Formula; System; Functional; Remark; Result
otherwise uncovered (10-10) surface of GaN; "reaction C2H5* → H* + C2H4(g) (β-hydride elimination; the group's β H atom goes to a surface Ga atom that is two bonds from its site) at two bonded surface atoms (Ga-C2H5 and N-H), A = 1.32 nm² per surface cell"; transition-state theory on ωB97M-V//r2SCAN+rVV10; "not checked against measurements; the products lie above the transition state"; "log10 of the rate constant of crossing the barrier in s⁻¹ (700 °C) 5.1; log10 of the rate constant of crossing the barrier in s⁻¹ (900 °C) 6.5; log10 of the rate constant of crossing the barrier in s⁻¹ (1100 °C) 7.5"
non-crystalline In–Ga–Zn oxide with [In]:[Ga]:[Zn] = 2:2:1; "Zn atom (bonded to 4 O; 2.84 Å from the defect) at interstitial H (charge -1; as a hydroxyl; nearest metals Zn at 2.5 Å, Ga at 2.5 Å, In at 2.8 Å, Zn at 2.8 Å and In at 3.0 Å)"; DFT-r2SCAN; "not checked against measurements; a learned potential made the glass; metals trap two of the electrons, and in HSE06 such forms are almost never as stable as charge +1; without the cell's charged background, about 0.2 eV higher per unit of positive charge; with the core hole its sign may differ"; "initial-state Zn 1s binding-energy shift (relative to its element's mean in the defect-free film) 0.62 eV; initial-state Zn 1s binding-energy shift (relative to the same atom without the defect) 0.21 eV"
the gas-phase dissociation C6F14⁻ (much stretched) → n-C4F9⁻ + C2F5; parent molecule: perfluorohexane; ωB97M-V//ωB97X-D3(BJ); not checked against measurements; dissociation energy at 0 K 1.68 eV
bare TiN(100); "reaction MoCl5 → MoCl4* + Cl* at a full inhibitor layer of benzenethiol (bound by PhSH → C6H5S* + ½ H2; 2.8 per nm²), less one molecule per cell,, 1.78 nm² cell, gas at 10 Pa"; transition-state theory on r2SCAN+rVV10; "not checked against measurements; an unconfirmed saddle; the inhibitors move aside, over an unknown barrier; with estimated vibrations"; "Arrhenius activation energy of the reaction from the adsorbed state (400 °C) 1.27 eV; log10 of the prefactor of the reaction from the adsorbed state in s⁻¹ (400 °C) 13.2; log10 of the rate constant of the reaction from the adsorbed state in s⁻¹ (400 °C) 3.7; log10 of the reverse rate constant in s⁻¹ (400 °C) 10.1; log10 of the forward rate per site in s⁻¹, ignoring the reverse reaction (400 °C) 3.6"